Calculated properties

Sc2Sn in Pnma, no. 62; r²SCAN; resistivity times mean free path along worst axis: 60.6 ×10⁻¹⁶ Ω m²; spin polarisation of current: 13 %
CaRuIn4 in Cmcm, no. 63; r²SCAN; resistivity times mean free path along worst axis: 21.1 ×10⁻¹⁶ Ω m²
TiNiGe in Pnma, no. 62; r²SCAN; resistivity times mean free path along worst axis: 196 ×10⁻¹⁶ Ω m²
Sc5NiZn4 in P4/mmm; r²SCAN; resistivity times mean free path along worst axis: 13.6 ×10⁻¹⁶ Ω m²
Mg2Co2Ge in P4/mbm, no. 127; r²SCAN; resistivity times mean free path along worst axis: 55.7 ×10⁻¹⁶ Ω m²
Ca2Ag3Ga2 in C2/m, no. 12; r²SCAN; resistivity times mean free path along worst axis: 41.5 ×10⁻¹⁶ Ω m²
Ba2AgIn in P4/mmm, no. 123; r²SCAN; resistivity times mean free path along worst axis: 26.3 ×10⁻¹⁶ Ω m²
MgAg4Zn3 in Pmm2; r²SCAN; resistivity times mean free path along worst axis: 10.9 ×10⁻¹⁶ Ω m²
dimanganese phosphide (Mn2P) in P4/nmm, no. 129; r²SCAN; resistivity times mean free path along worst axis: 62.8 ×10⁻¹⁶ Ω m²
ScRh3Ge2 in P63/mmc; r²SCAN; resistivity times mean free path along worst axis: 32.9 ×10⁻¹⁶ Ω m²
Sc2NiP in Amm2, no. 38; r²SCAN; resistivity times mean free path along worst axis: 36.2 ×10⁻¹⁶ Ω m²
Ca8Au2Sn in C2/m; r²SCAN; resistivity times mean free path along worst axis: 49.7 ×10⁻¹⁶ Ω m²